| compound | symmetry | case | theory | remark | result |
|---|---|---|---|---|---|
| the gas-phase ligand exchange SiHCl3 + AlI3 → SiHCl2I + AlClI2 | - | - | r²SCAN-D4//ωB97X-D3(BJ) | not checked against measurements | enthalpy of reaction at 298 K 8.7 kJ mol⁻¹ |
| unsupported 6-cation-layer (011) slab cleaved from ferroelectric o-ZrO2 (Pca21) | - | c as polar axis, F⁻ bound to the positive polar surface and F on O sites of the negative one, areal density 1 per 38 Å² each | HSE06 on r²SCAN+rVV10 geometries | this method missed its lab check; the k-mesh can miss a band edge | ionization energy (IE) from the bulk VBM at the face with positive polarization charge 9.30 eV; IE from the bulk valence band edge (P⁻ face) 7.29 eV |
| gaseous CuCl(NH2) | - | name: amidochlorocopper | PBE0-D3(BJ)//ωB97X-D3(BJ) | not checked against measurements; lacks the spin-orbit correction | ionization energy without geometry relaxation 9.77 eV |
| Ru | Fm-3m | intrinsic stacking fault on (111), under 2% tensile biaxial strain in the plane | DFT (r2SCAN) | not checked against measurements | planar fault energy -747 mJ/m² |
| m-hafnia | - | interstitial rhodium atom, μ_tot(q = +2) = 1 μB, μ_tot(q = +1) = 0 μB | DD-r²SCAN | such barriers missed their lab check, and real ones can be far lower | Eb,n (classical, CC diagram, q = +2 before capture) 1.87 eV; Marcus barrier for electron capture in charge state +2 2.12 eV |
| amorphous phase of In-Ga-Zn-O with 5:1:3 cation stoichiometry | - | In atom (with a share of the trapped electrons; neighbours O at 2.12, 2.13, 2.14 and 2.19 Å; nearest metal In at 3.02 Å; 1.69 Å from the defect) at an O vacancy (charge 0; the missing O was bonded to 4 In; nearest metals In at 1.7 Å, In at 1.9 Å, In at 2.1 Å, In at 2.6 Å and Zn at 3.2 Å) | LAK on r²SCAN geometries | such values missed their lab check, which had only other elements; a learned potential made the glass; it may ionize in a larger cell | C_Q (e²qQ/h) of ¹¹⁵In 125 MHz; quadrupolar asymmetry parameter ηQ 0.27 |
| amorphous phase of In-Ga-Zn-O with 2:1:1 cation stoichiometry | - | O atom (bonded to 2 In, 1 Ga and 1 Zn; to 1 In, 1 Ga and 1 Zn without the defect; 3.11 Å from the defect) at interstitial H (charge -1; as a hydroxyl; nearest metals In at 2.7 Å, In at 2.8 Å, In at 2.9 Å, Ga at 2.9 Å and Ga at 2.9 Å) | DFT (r2SCAN) | not checked against measurements; a learned potential made the glass; metals trap two of the electrons, and in HSE06 such forms are almost never as stable as charge +1; includes a lasting rearrangement of the glass; without the cell's charged background, about 0.2 eV higher per unit of positive charge; with the core hole its sign may differ | initial-state O 1s core-level binding energy shift relative to the O average in the defect-free film 0.20 eV; initial-state O 1s core-level binding energy shift relative to the same atom in the defect-free structure -0.15 eV |
| F-doped In2O3 (Ia-3, 9.5×10²⁰ cm⁻³, 2.08% of O sites substituted) | - | neutral dopants on a regular lattice, r2SCAN cell of the dopant-free crystal, SOC off | LAK on r²SCAN geometries | not checked against measurements | Fermi level position above the conduction band edge of the undoped host in the rigid-band approximation (RBA) at the same electron count 1.172 eV; rigid-band DOS at EF of the host at the same n-type carrier concentration 1.6e+21 per eV per cm³ |
| Bi_ad on free-standing ML GaSe | - | - | hybrid DFT (HSE06) | such sites, shapes and spins missed their lab check | perpendicular height of the Bi atom above the sheet's outermost atomic plane for q = +1 2.48 Å; net Bader charge of Bi in the +1 charge state 0.54 e; μ_spin, net, at charge 0 3 μ_B; d_min(Bi–Se) in charge state 0 4.18 Å; perpendicular height of the Bi atom above the sheet's outermost atomic plane for q = 0 3.57 Å; net Bader charge of Bi in the 0 charge state 0.03 e |
| a-SiO2 with an OH site density of 4.1 sites/nm² | - | tetrakis(dimethylamido)hafnium adsorbed on a full inhibitor layer of HCOOH (bound by HCOOH + OH* → CHO2* + H2O; 4.1 per nm²), less one molecule per cell,, lateral cell area: 1.45 nm² | ωB97M-V//r²SCAN+rVV10 | not checked against measurements; one patch of a glass that a learned potential made; the slab has a lower form | adsorption energy for molecular (undissociated) adsorption, negative if favorable -1.18 eV |
| first intermediate in the aqueous cleavage of the Si-N bond of Si(OH)3-NHSiH3 (a cluster model of silicon nitride) by F⁻ | - | 1 further explicit water, etchant at 1 mol/L, associative path; at this point: adduct | B3LYP-D4/C-PCM | - | silicon–nitrogen separation along the bond to the leaving group 1.739 Å; length of the new Si-F bond 1.788 Å; angle θ between the newly formed bond and the bond to the leaving group (LG) 87 deg |
| reaction [Fe(H2O)6]³⁺ + H3SiO4⁻ ⇌ [Fe(H3SiO4)(H2O)5]²⁺ + H2O in aqueous solution | - | ligand, in any protonation state: silicate | r²SCAN-D4/SMD//B3LYP-D4 with no outer waters | the same calculation in ωB97M-V/SMD missed its lab check; the method's mean absolute error on like measurements is 8.8 log units | log10 of the complex formation constant at 25 °C 24.9 |